Calculated properties

HSE06 hybrid DFT predicts that oxygen at the arsenic position (OAs) in Ga8SbAs7 (F-43m, #216) (Wyckoff site 24g, x = 0.0, y = 0.25, z = 0.25) has a (+/-) level relative to the valence band maximum of 0.52 eV and a (+/-) level's depth below the conduction band minimum of 0.40 eV. HSE06 hybrid DFT gives titanium at the niobium position (TiNb) in Sc11Nb3O24 (P1, #1) (Wyckoff position 1a (0.1, 0.58, 0.29)) a (2+/+) level relative to the valence band maximum of 0.73 eV, a (2+/+) level's depth below the conduction band minimum of 4.07 eV, a (+/-) level relative to the valence band maximum of 1.09 eV and a (+/-) level's depth below the conduction band minimum of 3.71 eV. PBE0 predicts that magnesium at the zirconium position next to yttrium at the zirconium position (MgZr–YZr) in monoclinic ZrO2 (P21/c, #14) has a (0/-) level relative to the valence band maximum of 1.48 eV and a (-/3-) level relative to the valence band maximum of 1.97 eV. DD-RSH-CAM predicts that a copper-on-yttrium antisite defect (CuY) in YCuSe2 (C2/m, #12) (remark: further charges may be stable) has a (-/2-) level relative to the valence band maximum of 0.82 eV and a (-/2-) level's depth below the conduction band minimum of 1.42 eV.